An N atom (in C2H9N2Si; bonded to 2 C and Si) of the adsorbed product of the step N-SiH(NMe2)2* + NH3 → N-SiH(NH2)(NMe2)* + HNMe2 (earlier: SiH(NMe2)3 binds at N-H and loses NMe2 as HNMe2) on β-Si3N4(0001) with 6.0 NH2 and 6.0 NH per nm² (coverage 0.67 per nm²) was studied in HSE06 ΔSCF on r2SCAN+rVV10 geometries (remark: not checked against measurements; the product may have lower forms), where its core-level N 1s binding-energy shift (relative to N bonded to 2 C and Si in gaseous SiH(NMe2)3) equals -1.17 eV.
Within HSE06 ΔSCF on r2SCAN+rVV10 geometries, an N atom (in C12H31N4W; bonded to C and W; one of 2 alike) of reacted W(NtBu)2(NMe2)2 (turned into C12H31N4W (with H from the slab, on O)) on am-Al₂O₃ with a surface OH concentration of 7.2 per nm² (adsorption density 0.45 nm⁻²) (remark: not checked against measurements; one small patch, and a learned potential made the glass; the surface is metastable, as it has a lower form; other products may be lower) is found to have a core-level N 1s binding-energy shift (relative to N bonded to C and W in gaseous W(NtBu)2(NMe2)2) of 0.59 eV.
An N atom (in C12H33HfN4; bonded to H, 2 C and Hf) of reacted Hf(NEtMe)4 (turned into C12H33HfN4 (with H from the slab, on O)) on OH/H-terminated Si(100)-(2×1) (one of each per dimer, all OH on the same side of the dimer row) (adsorption density 0.42 nm⁻²) was studied in PBEsol ΔSCF on r2SCAN+rVV10 geometries (remark: not checked against measurements; other products may be lower), where its core-level N 1s binding-energy shift (relative to N bonded to 2 C and Hf in gaseous Hf(NEtMe)4) equals 1.47 eV.
Within HSE06 ΔSCF on r2SCAN+rVV10 geometries, an N atom (in C3H10N, which has no bond to the surface; bonded to 2 H and 2 C; donating 2 H bonds to O) of reacted HNEtMe (turned into C3H10N (with H from the slab, with no bond to the surface)) on α-quartz SiO2(0001) with 9.7 geminal silanols per nm² (coverage 0.70 per nm²) (remark: not checked against measurements; other products may be lower) is found to have a core-level N 1s binding-energy shift (relative to N bonded to H and 2 C in gaseous HNEtMe) of 2.11 eV.
Substitutional tin on the aluminum site (SnAl) in wurtzite AlN [P6₃mc, no. 186] (charge +1, atom: N with 3 Al at 1.90 to 1.91 Å and 1 Sn at 2.03 Å, 2.0 Å from the defect) was studied in PBEsol ΔSCF on r2SCAN geometries (remark: such values missed their lab check), where its core-level N 1s binding-energy shift (relative to the perfect crystal) equals 0.96 eV.
Within RPBE ΔSCF on r2SCAN+rVV10 geometries, an N atom (in C2H6N; bonded to 2 C, and to 2 Cu of the surface) of the adsorbed product of the step SiMe3(NMe2) → SiMe3* + NMe2* on clean Cu(100) (adsorption density 0.99 nm⁻²) (remark: not checked against measurements; the product may have lower forms) is found to have a core-level N 1s binding-energy shift (relative to N bonded to 2 C and Si in gaseous SiMe3(NMe2), after adding the adsorbate-free surface's work function) of -1.52 eV.
Within r2SCAN ΔSCF on r2SCAN+rVV10 geometries, an N atom (in C6H18HfN3; bonded to 2 C and Hf) of the adsorbed product of the step Hf(NMe2)4 → Hf(NMe2)3* + NMe2* on clean Ru(0001) (adsorption density 0.99 nm⁻²) (remark: not checked against measurements; the product may have lower forms; the hole is probably overscreened in this small cell) is found to have a core-level N 1s binding-energy shift (relative to N bonded to 2 C and Hf in gaseous Hf(NMe2)4, after adding the adsorbate-free surface's work function) of 0.13 eV and a final-state (screening) part of the N 1s shift (relative to N bonded to 2 C and Hf in gaseous Hf(NMe2)4, after adding the adsorbate-free surface's work function) of -1.65 eV.
An N atom (bonded to H and 2 C, and to Mo of the surface) of intact adsorbed pyrrole on clean Mo(110) (adsorption density 0.89 nm⁻²) was studied in RPBE ΔSCF on r2SCAN+rVV10 geometries (remark: not checked against measurements), where its core-level N 1s binding-energy shift (relative to N bonded to H and 2 C in gaseous pyrrole, after adding the adsorbate-free surface's work function) equals -1.83 eV.
An N atom (bonded to 3 F, and to Rh of the surface) of intact adsorbed NF3 on bare Rh(111) (coverage 1.01 per nm²) was studied in r2SCAN ΔSCF on r2SCAN+rVV10 geometries (remark: not checked against measurements; at best metastable, as a reacted form is lower), where its core-level N 1s binding-energy shift (relative to N bonded to 3 F in gaseous NF3, after adding the adsorbate-free surface's work function) equals -4.36 eV, its initial-state part of the N 1s shift (relative to N bonded to 3 F in gaseous NF3, after adding the adsorbate-free surface's work function) equals 1.22 eV and its final-state (screening) part of the N 1s shift (relative to N bonded to 3 F in gaseous NF3, after adding the adsorbate-free surface's work function) equals -5.58 eV.
An N atom (bonded to 4 Si at 1.79 to 1.83 Å; 1.8 Å from the defect's centre; 5.6 Å into the amorphous Si3N4 from the interface) at a Si dangling bond (backed by three N) (charge +1; 6.4 Å into the amorphous Si3N4 from the interface) in a stack of Si₃N₄ capped with SiO₂ was studied in HSE06 ΔSCF (remark: atoms' shifts narrowly missed their lab check; one small model of the interface), where its core-level N 1s binding-energy shift (relative to the same atom without the defect) equals 2.12 eV.
An N atom (bonded to 2 C and Hf; accepting an H bond from O) of intact adsorbed Hf(NMe2)4 on am-HfO₂ with a surface OH concentration of 6.7 per nm² (adsorption density 0.84 nm⁻²) was studied in HSE06 ΔSCF on r2SCAN+rVV10 geometries (remark: not checked against measurements; one small patch, and a learned potential made the glass; at best metastable, as a reacted form is lower; a bond of the surface opens), where its core-level N 1s binding-energy shift (relative to N bonded to 2 C and Hf in gaseous Hf(NMe2)4) equals -0.24 eV.
An N atom (bonded to 3 C, and to Ru of the surface) of intact adsorbed NMe3 on clean RuAl(110) slab (adsorption density 1.00 nm⁻²) was studied in PBEsol ΔSCF on r2SCAN+rVV10 geometries (remark: not checked against measurements), where its core-level N 1s binding-energy shift (relative to N bonded to 3 C in gaseous NMe3, after adding the adsorbate-free surface's work function) equals 0.17 eV.
An N atom (in NH2; bonded to 2 H, and to 2 Ir of the surface) of the adsorbed product of the step NH3 → NH2* + H* (NH3 dissociates at a bond to H) on clean Ir(111) (adsorption density 0.98 nm⁻²) was studied in r2SCAN ΔSCF on r2SCAN+rVV10 geometries (remark: not checked against measurements; the product may have lower forms), where its core-level N 1s binding-energy shift (relative to N bonded to 3 H in gaseous NH3, after adding the adsorbate-free surface's work function) equals -1.57 eV, its initial-state part of the N 1s shift (relative to N bonded to 3 H in gaseous NH3, after adding the adsorbate-free surface's work function) equals 3.26 eV and its final-state (screening) part of the N 1s shift (relative to N bonded to 3 H in gaseous NH3, after adding the adsorbate-free surface's work function) equals -4.83 eV.